formula	space group	case	theory	result	measured
LiScGeS$_4$	P4$_1$22	-	G₀W₀@r²SCAN	calculated direct–fundamental quasiparticle gap difference (G₀W₀, electron–hole interaction neglected) 0.03 eV	-
KLiLa$_5$MoTc$_4$O$_{18}$	Pc	(110) slab	DFT-r2SCAN	surface energy γ 1.30 J/m^2	-
Ir$_3$O$_5$	Pmma	-	DFT-r2SCAN	ΔE$_f$ -0.81 eV atom⁻¹	-
MnIrAl	I4/mmm	(114) surface	DFT-r2SCAN	surface energy γ 2.05 J/m^2	-
Li$_3$CaCuTe$_3$	I$\bar{4}$m2	-	DFT-HSE06	calculated E$_{gap}$ 2.47 eV	-
Cs$_2$TeO$_3$	P$\bar{3}$m1	-	DFT-r2SCAN	shear elastic modulus 5 GPa; tensile modulus 15 GPa	-
CoCuGa2	Fm-3m	(111) surface	DFT-r2SCAN	surface energy γ 1.03 J/m^2	-
Ba$_2$V$_5$SbAs$_4$	I4/m	double counting: fixed, bands: pbesol, kelvin: 600	PBEsol+DMFT at 600 K with a fixed double counting, paramagnetic	DMFT gap in the paramagnetic phase 0.0 eV; m*/m$_{DFT}$ from DMFT 2.19; DMFT electronic specific heat coefficient per formula unit 62.6 mJ/(mol K²); largest long-lived local moment of the paramagnet along a single axis from dynamical mean-field theory 1.06 μ_B; largest equal-time local moment along one axis in DMFT 2.16 μ_B	-
Ti$_7$Mn$_8$Sn$_5$	P4/m	-	DFT-r2SCAN	maximum atomic magnetic moment μ$_{max}$ 3.71 μ_B; magnetization 0.66 T; magnitude of the spin polarisation P at the Fermi energy 43 %	-
CuAuGeSe3	P-1	-	r²SCAN+rVV10	calculated density 6.61 g/cc; energy relative to competing phases 72 meV atom⁻¹; E$_{coh}$ per atom 3.52 eV atom⁻¹	-
GaBi	Pnnm	start: HSE06	G₀W₀@HSE06 with spin-orbit coupling	G₀W₀ margin of the topological class 0.41 eV; signed inversion gap at the G0W0 level (negative when bands are inverted) -0.41 eV; lasting inversion energy from one-shot GW -0.41 eV	-
half-Heusler ScNiSb	F$\bar{4}$3m	(210) slab, spin-restricted	DFT-r2SCAN	surface energy γ 1.62 J/m^2	-
Co$_3$B	I$\bar{4}$	-	DFT-r2SCAN	shear elastic modulus 105 GPa; tensile modulus 275 GPa	Co3B (amorphous): Young's modulus = 176.5 GPa (293 K)
Fe$_2$TiSi	Cmcm	-	DFT-r2SCAN	volume 11.3 Å^3/atom	-
Ni2InGaO5	P-1	-	r²SCAN+U	magnetization 0.00 T; energy of the lowest non-ferromagnetic order relative to the ferromagnetic state -62 meV per magnetic atom	-
CaCu5-type LaCo$_5$	-	-	DFT-r2SCAN	shear elastic modulus 42 GPa; tensile modulus 113 GPa	-